DFT results

According to RPBE//r2SCAN+rVV10, the etch step (*O)2SiF2 + CF2(g) → (*O)SiF2-CF2-*O (CF2 inserting into the Si-O back bond; once the site has reacted with 1 HF) on a-SiO2 with 4.1 surface OH sites per nm² (site with one Si having initial d(Si–F) = 1.57, 1.58 Å and d(Si–O) = 1.59, 1.61 Å, breaking the 1.61 Å bond, cell area 1.45 nm²) (remark: r2SCAN+rVV10 missed its lab check on barriers; one patch of a glass that a learned potential made; one site of one small amorphous model; the surface is metastable, as it has a lower form) has a barrier height ΔE‡ above the adsorbed pre-reaction complex of 0.79 eV, a transition-state energy relative to the separated reactants of 0.71 eV and a backward activation energy Ea,b of 1.24 eV.
At the rev-vdW-DF2//r2SCAN+rVV10 level, the reaction PH3(g) → PH2* + H* (dissociative adsorption) at the two atoms of the upper terrace's last dimer (bare Si and bare Si) on otherwise H-passivated Si(001)-2×1 surface with rebonded SB steps (A = 4.73 nm² per surface cell) (remark: r2SCAN+rVV10 missed its lab check on barriers) shows a ΔE‡ (from the adsorbed state) of 0.53 eV, a transition-state energy relative to the separated reactants of -0.31 eV and a ΔE‡_rev of 1.85 eV.